First-principles data

crystal & space group & case & theory & remark & result \\
\hline
ScTaRu2 & Fm-3m & (110) surface, 6.7 Å film & DFT (PBEsol) & doubtful & total density of states (TDOS) at EF 0.948 states/eV per atom \\
(110)-oriented RuCoGa2 surface & P4/mmm, no. 123 & 8.2 Å thick & DFT (PBE) & - & total density of states (TDOS) at EF 0.911 states/eV per atom \\
(100)-oriented PtRu2GaAl2 surface & Cmmm, no. 65 & 10.6 Å thick & DFT (PBE) & - & total density of states (TDOS) at EF 0.428 states/eV per atom \\
α-MoSi2 & I4/mmm & (110) surface, 6.8 Å film & vdW-DF-C09 & - & total density of states (TDOS) at EF 0.570 states/eV per atom \\
NbW2Mo2 & Fmmm, no. 69 & - & DFT (PBEsol) & - & total density of states (TDOS) at EF 0.482 states/eV per atom \\
(001)-oriented nickel surface & - & 10.6 Å thick & r2SCAN meta-GGA & doubtful & total density of states (TDOS) at EF 1.198 states/eV per atom \\
molybdenum mononitride & - & (11-20)-oriented film, ca. 7 Å thick, outermost molybdenum exchanged for titanium & DFT (PBE) & - & total density of states (TDOS) at EF 0.422 states/eV per atom; spin polarisation near the Fermi level 45.32 %; maximum local spin moment 0.271 Bohr magnetons \\
(0001)-oriented Mn3Pt surface & P63/mmc, no. 194 & 7.9 Å thick & DFT (PBEsol) & doubtful & total density of states (TDOS) at EF 0.519 states/eV per atom \\
MnFeP2Te6 & R3 & - & DFT-LDA & doubtful & total density of states (TDOS) at EF 0.908 states/eV per atom; spin polarisation near the Fermi level -21.73 %; maximum local spin moment 2.628 Bohr magnetons \\
(11-20)-oriented PbSi9 surface & R3m, no. 160 & 7.9 Å thick & r2SCAN meta-GGA & - & total density of states (TDOS) at EF 0.255 states/eV per atom \\
(0001)-oriented TiGe surface & P63/mmc, no. 194 & 12.7 Å thick & r2SCAN meta-GGA & - & total density of states (TDOS) at EF 0.235 states/eV per atom \\
(010)-oriented PtNiGeSi surface & Pmc21, no. 26 & 6.0 Å thick & DFT (PBEsol) & - & total density of states (TDOS) at EF 0.536 states/eV per atom \\